First-principles data

| Compound | System | Method | Remark | Result |
|---|---|---|---|---|
| a shorted capacitor of wurtzite Al0.67Sc0.33N (0001) between Pt(111) electrodes | 16 cation planes thick, ordered alloy with zigzag chains of the rarer cation, fcc Pt strained to fit the film, abrupt single-domain model, planes counted from the interface that the polarization points away from | r2SCAN+rVV10 | not checked against measurements | density of states at the Fermi level in cation plane 7 2.2e-07 per eV per cation; density of states at the Fermi level in cation plane 8 1.1e-07 per eV per cation; density of states at the Fermi level in cation plane 9 4.4e-07 per eV per cation; density of states at the Fermi level in cation plane 10 1.6e-06 per eV per cation; density of states at the Fermi level in cation plane 11 1.2e-05 per eV per cation; density of states at the Fermi level in cation plane 12 3.6e-05 per eV per cation |
| zero-bias MIM junction of FE Hf₀.₅Zr₀.₅O₂(001) (Pca2_1) with Mo(110) on both sides | 8 cation planes thick, ordered alloy, bcc Mo strained to fit the film, abrupt single-domain model, polarization counted from cubic fluorite, with Ti in place of all the outermost cations at its top interface, polarized away from the top interface, planes counted from the interface that the polarization points away from | r2SCAN+rVV10 | not checked against measurements | density of states at the Fermi level in cation plane 7 0.0089 per eV per cation; density of states at the Fermi level in cation plane 8 0.17 per eV per cation |
| a shorted capacitor of polar (Pca21) Hf0.5Zr0.5O2 (001) between Ta-ended TaN(111) electrodes | 8 cation planes thick, ordered alloy, rock-salt TaN strained to fit the film, abrupt single-domain model, polarization counted from cubic fluorite, polarized from bottom to top, with one O vacancy in the outermost layer at the top interface, one per 79 Å², neutral cell, planes counted from the interface that the polarization points away from | r2SCAN+rVV10 | not checked against measurements; an electrode reconstructed | density of states at the Fermi level in cation plane 7 0.0095 per eV per cation; density of states at the Fermi level in cation plane 8 0.16 per eV per cation |
| shorted metal-ferroelectric-metal structure of Pca2_1 Hf₀.₅Zr₀.₅O₂(001) with Ti-terminated TiN(111) as top and bottom electrodes | 8 cation planes thick, ordered alloy, rock-salt TiN strained to fit the film, abrupt single-domain model, polarization counted from cubic fluorite, with 1/2 N added for each outermost cation at its top interface, polarized away from the top interface, planes counted from the interface that the polarization points away from | r2SCAN+rVV10 | not checked against measurements; the film became distorted at an interface | density of states at the Fermi level in cation plane 7 0.054 per eV per cation; density of states at the Fermi level in cation plane 8 0.34 per eV per cation |
| zero-bias MIM junction of FE Hf₀.₅Zr₀.₅O₂(001) (Pca2_1) with W(110) on both sides | 8 cation planes thick, ordered alloy, bcc W strained to fit the film, abrupt single-domain model, polarization counted from cubic fluorite, with Nb in place of all the outermost cations and 1/2 O added for each outermost cation at its top interface, polarized away from the top interface, planes counted from the interface that the polarization points away from | r2SCAN+rVV10 | not checked against measurements | density of states at the Fermi level in cation plane 7 0.0082 per eV per cation; density of states at the Fermi level in cation plane 8 0.21 per eV per cation |
| short-circuited Pt/BaTiO₃/Pt heterostructure (tetragonal P4mm film, all layers (001)-oriented) | 13 cation planes thick, ending in TiO2, fcc Pt strained to fit the film, abrupt single-domain model, planes counted from the interface that the polarization points away from | r2SCAN+rVV10 | not checked against measurements | density of states at the Fermi level in cation plane 7 0.031 per eV per cation; density of states at the Fermi level in cation plane 8 0.00086 per eV per cation; density of states at the Fermi level in cation plane 9 0.11 per eV per cation; density of states at the Fermi level in cation plane 10 0.0021 per eV per cation; density of states at the Fermi level in cation plane 11 0.20 per eV per cation; density of states at the Fermi level in cation plane 12 0.013 per eV per cation |
| short-circuited SrRuO₃/PbTiO₃/SrRuO₃ (001) capacitor with a tetragonal P4mm film and SrO-terminated electrodes | 17 cation layers, TiO₂-terminated, -3% biaxial strain, cubic perovskite SrRuO₃ strained to match the film, abrupt interfaces, single domain, layers numbered from the interface the polarization points away from | r2SCAN+rVV10 | not checked against measurements | density of states at the Fermi level in cation plane 7 1.4e-07 per eV per cation; density of states at the Fermi level in cation plane 8 1.2e-06 per eV per cation; density of states at the Fermi level in cation plane 9 7.4e-07 per eV per cation; density of states at the Fermi level in cation plane 10 1.6e-05 per eV per cation; density of states at the Fermi level in cation plane 11 1.6e-05 per eV per cation; density of states at the Fermi level in cation plane 12 0.00020 per eV per cation |
| short-circuited SrRuO₃/BaTiO₃/SrRuO₃ (001) capacitor with a tetragonal P4mm film and RuO₂-terminated electrodes | 25 cation planes thick, ending in BaO, cubic perovskite SrRuO3 strained to fit the film, abrupt single-domain model, planes counted from the interface that the polarization points away from | r2SCAN+rVV10 | not checked against measurements | density of states at the Fermi level in cation plane 7 6.4e-07 per eV per cation; density of states at the Fermi level in cation plane 8 1.9e-06 per eV per cation; density of states at the Fermi level in cation plane 9 3e-08 per eV per cation; density of states at the Fermi level in cation plane 10 1.1e-07 per eV per cation; density of states at the Fermi level in cation plane 11 2.4e-09 per eV per cation; density of states at the Fermi level in cation plane 12 1.5e-08 per eV per cation |